reduced-density amorphous InGaZnO4 (ρ = 5.24 g cm⁻³), Zn atom (neighbours O at 1.90, 1.98, 1.99 and 2.20 Å; nearest metal Zn at 3.06 Å; 2.6 Å from the defect) at interstitial H (charge +1; as a hydroxyl; nearest metals Zn at 2.6 Å, In at 2.6 Å, In at 2.7 Å, Zn at 2.9 Å and Zn at 3.1 Å) by HSE06 on r2SCAN geometries (remark: such values missed their lab check; a learned potential made the glass) => QCC C_Q for Zn-67 29.1 MHz, EFG asymmetry parameter η 0.06